ordered Mg$_{0.5}$Zn$_{0.5}$O, (110) surface slab, approximately 8 Å thick, {100} in cubic notation by DFT (PBE) -> electron affinity 3.18 eV
ordered Sc$_{0.5}$Ga$_{0.5}$N (space group R$\bar{3}$m), (10$\bar{1}$0) facet, 5.4 Å thick film by DFT (PBEsol) -> electron affinity 2.67 eV
AlGaN2 (space group P-4m2), (100) surface, 4.7 Å film by PBE0 -> electron affinity 3.11 eV
CsNiCl3-type caesium cadmium bromide, (10$\bar{1}$0) facet, 6.8 Å thick film by DFT (PBE) -> electron affinity 2.62 eV
K$_4$PtPd (space group R$\bar{3}$m), (11$\bar{2}$0) facet, 5.4 Å thick film by HSE06@PBE -> electron affinity 1.71 eV
indium(III) nitride (space group F$\bar{4}$3m), (1 1 0) facet, 8.8 Å thick film by optB88-vdW -> electron affinity 4.84 eV; vs experiment: InN (P63mc): electron affinity 5.7 eV
α-quartz germania, (0001) facet, 5.7 Å thick film by HSE06 hybrid DFT -> electron affinity 5.79 eV
GaAlO$_3$ (space group R$\bar{3}$), (11$\bar{2}$0) facet, 7.3 Å thick film by DFT (PBEsol) -> electron affinity 4.72 eV
chalcostibite copper antimony disulfide, (1 0 0) facet, 9.0 Å thick film by r2SCAN meta-GGA -> electron affinity 4.72 eV; vs experiment: CuSbS2 (Pnma): electron affinity 3.43 eV (XPS)
MgGeO$_2$ (space group Pnma), (0 0 1) facet, 5.0 Å thick film by DFT-LDA -> electron affinity 3.28 eV
TlAlPAs (space group P3m1), (11$\bar{2}$0) facet, 4.1 Å thick film by DFT (PBEsol) -> electron affinity 3.90 eV
Ge3SSeTe (space group Cm), (010) surface, 4.0 Å film by LAK -> electron affinity 3.88 eV
ordered In$_{0.25}$Ga$_{0.75}$Se (space group Cm), nanosheet, 1 ML by PBE+D3(BJ) (remark: doubtful) -> electron affinity 4.01 eV
ordered InSe$_{0.5}$S$_{0.5}$ (space group R3m), nanosheet, 1 ML by r2SCAN+D3(BJ) (remark: doubtful) -> electron affinity 4.41 eV
rock-salt PbSe (space group Fm-3m), (001) surface, 6.2 Å film by DFT-LDA -> electron affinity 3.47 eV; vs experiment: PbSe (Fm-3m): electron affinity 4.2 eV
Sb$_2$SeTe$_2$ (space group R3m), nanosheet, thickness of 2 layers by vdW-DF-cx (remark: doubtful) -> electron affinity 5.02 eV